First-principles data

- LaMnSbO6 in P312, -3% biaxial strain in the (10-10) plane: MACE-MPA-0 (machine-learned potential) (remark: without LO-TO splitting) ω_max(Γ) 684 cm⁻¹
- SrPdCu₂ in R3̄m, keeping the SrAgCu₂ lattice: GGA-PBEsol (remark: doubtful) density of electronic states g(E) within roughly 0.2 eV on either side of the Fermi level 0.382 states/eV per atom
- LaZrCo₂Sn₂ in P3̄m1: RPA@r2SCAN enthalpy of formation -0.5 eV per atom
- RbZnP in P4/nmm: PET-OMat-S (machine-learned potential) c44 14.10 GPa, Poisson's ratio (Voigt–Reuss–Hill average) 0.220, polycrystalline longitudinal sound velocity 3.369 km s⁻¹, transverse acoustic velocity v_T in polycrystalline form 2.019 km s⁻¹, θ_D from the mean sound velocity 226.6 K
- Ca2PtO4 in Cmmm: r2SCAN+D3(BJ)-ATM volume per atom 14 A^3/atom
- CaRhAl₄Si₂ in P4/mmm: PET-OMAD-S (machine-learned potential) bulk modulus K 87 GPa
- Hf₃Se₂ in I4/mmm, [110] axis strained uniaxially by +1%: r2SCAN+D3(BJ) lowest zone-centre optic mode frequency (negative when imaginary) 72.23 cm⁻¹
- CsK₂Cl₃ in P3̄m1: HSE theoretical electronic band gap 6.2 eV
- Zr₄CO in P2/m: GGA-PBEsol bulk modulus K 146 GPa
- FeCo₂AlC in P4/mmm: GGA-PBEsol volume per atom 10 A^3/atom
- ScPOTeSe₂ in P1: GGA-PBEsol hole effective mass m_h* harmonically averaged over directions 0.709 m₀, Hill-averaged shear modulus G_H 9.36 GPa, isotropic Young's modulus in the Voigt–Reuss–Hill (VRH) scheme 24.78 GPa, Poisson's ratio (Voigt–Reuss–Hill average) 0.323, polycrystalline longitudinal sound velocity 2.934 km s⁻¹
- YSc₂GaN₄ in Cmmm, -1.6% equibiaxial strain in (001): r2SCANh theoretical electronic band gap 1.4 eV